Computed values

Crystal  Symmetry  System  Method  Result
rock-salt CeSb(001) surface  -  9.4 Å film  PBEsol+SOC  mean density of states in a window of roughly ±0.2 eV centred on E$_F$ 4.623 states/eV per atom; largest on-site spin moment 0.710 Bohr magnetons; magnitude of the largest atomic orbital magnetic moment 0.764 Bohr magnetons
ZrRuNiIn  F-43m  V substituting for Zr, 1 in 8  r2SCAN+SOC  mean density of states in a window of roughly ±0.4 eV centred on E$_F$ 0.702 states/eV per atom